| formula | system | method | remark | log10 of the rate constant of the reverse reaction in s⁻¹ at 250 °C | log10 of the reaction probability per impingement at T = 250 °C |
|---|---|---|---|---|---|
| amorphous SiO2 with 4.1 OH per nm² | reaction O-H* + Ru(EtCp)(dmpd) → O-Ru(EtCp)* + Hdmpd (Ru(EtCp)(dmpd) = (2,4-dimethylpentadienyl)(ethylcyclopentadienyl)ruthenium) at a full inhibitor layer of acetic acid (bound by AcOH + OH* → C2H3O2* + H2O; 3.4 per nm²), 1.45 nm² cell, gas at 10 Pa | transition-state theory on r²SCAN+rVV10 | not checked against measurements; from a constrained structure, not a true saddle; one patch of a glass that a learned potential made; the slab has a lower form; with estimated vibrations | 10.6 | -15.5 |